When an O atom (bonded to 1 In, 1 Ga and 1 Zn; 2.94 Å from the defect) at an O vacancy holding one H (charge +1; as H on metal; the missing O was bonded to 1 In, 2 Ga and 1 Zn; nearest metals Ga at 1.8 Å, Zn at 2.0 Å, Ga at 2.3 Å, In at 2.6 Å and In at 3.3 Å) in amorphous In-Ga-Zn oxide (In:Ga:Zn = 2:1:3) is calculated with LAK on r²SCAN geometries (remark: such values missed their lab check; a learned potential made the glass; the sign means little, as η is near 1), the quadrupole coupling C_Q of ¹⁷O is -4.14 MHz.